Calculated properties

1. cubic CoSi$_{2}$ (cobalt disilicide) in Fm$\bar{3}$m, anti-site disordering, long-range order parameter 0.74, where 1 is ordered and 0 random, begun with parallel moments: PBEsol (remark: not fully relaxed) DOS at E$_{F}$ 0.42 states/(eV atom), total energy per atom referenced to the perfect lattice 0.199 eV per atom
2. hexagonal Al$_{3}$Ir in P6$_{3}$/mmc, free-standing wire, 0.95 nm across and running along [2$\bar{1}$$\bar{1}$0],, 20 atoms per repeat, as Al15Ir5: PBEsol on rescaled r2SCAN geometries DOS at E$_{F}$ 0.440 states/(eV atom)